crystal; space group; case; functional; surface formation energy [J/m2]
trigonal BaSrFe4O8; P-31m; (0001) surface, terminated by a half layer of Sr over 3 O; r²SCAN+U; 0.93
shandite-type Ni3Sn2S2; R-3m; (0001) surface, ending in half a plane of Sn over S; r2SCAN; 0.48
orthorhombic InSbSe3; Pnma; (102) surface, terminated by Se over InSbSe; r²SCAN+rVV10; 0.32
orthorhombic ScNiAl2; Cmcm; (001) surface, terminated by Al over ScNi; r2SCAN; 2.07